Formula	Space group	System	Functional	Remark	Lowest frequency of resonant phonon scattering, identified from phase shifts, sharp or broad [THz]
wurtzite aluminium nitride	P63mc	Sb_Al center, charge -2	PBEsol (partly with r²SCAN force constants) + T-matrix	not checked against measurements; the defect's scattering is probably a little low; a charged defect's resonance can depend on the cell's size; from a small supercell, whose images affect the defect strongly	2.2
alpha-Ga2O3	R-3c	P on O's site, charge +5, P relaxed off the site, like an interstitial beside a vacancy	HSE06 (partly with r²SCAN force constants) + T-matrix	not checked against measurements; the defect's scattering is probably a little low; a charged defect's resonance can depend on the cell's size	2.5